DFT results

* Ca(OH)F in Pnma: DFT-r2SCAN net magnetic moment μ 0.00 μB per atom
* ZnBe(CN2)2 in Cm: DFT-r2SCAN net magnetic moment μ 0.00 μB per atom
* KTlSe in P2_1/m: DFT-r2SCAN net magnetic moment μ 0.00 μB per atom
* Bi2Ge2TeSe4 in P-3m1: r2SCAN+rVV10 net magnetic moment μ 0.00 μB per atom
* Ca2(CN2)F2 in C2/m: DFT-HSE06 net magnetic moment μ 0.00 μB per atom
* SrNi5P3 in Cmcm: DFT-r2SCAN net magnetic moment μ 0.00 μB per atom
* Sc3OsC4 in Immm: DFT-PBEsol net magnetic moment μ 0.00 μB per atom
* YbAg4 in Pnma: DFT-PBE net magnetic moment μ 0.00 μB per atom
* CaGa3 in I4_1/amd: r2SCAN+rVV10 net magnetic moment μ 0.00 μB per atom
* Rb2K5MgSn in P-6m2: DFT-r2SCAN net magnetic moment μ 0.00 μB per atom
* Li3Cu2P2 in P-4m2: DFT-r2SCAN net magnetic moment μ 0.00 μB per atom
* ZrCrB4 in Cmmm: DFT-PBE net magnetic moment μ 0.00 μB per atom
* Nb4C3 in Pm-3m: r2SCAN+rVV10 net magnetic moment μ 0.00 μB per atom
* NaLi3Zr2N4 in P-3m1: DFT-r2SCAN net magnetic moment μ 0.00 μB per atom
* CsNi2S2 in I4/mmm: DFT-r2SCAN (remark: the magnetic order is undecided) net magnetic moment μ 0.00 μB per atom
* LiBa2Bi3 in I4mm: DFT-PBE net magnetic moment μ 0.00 μB per atom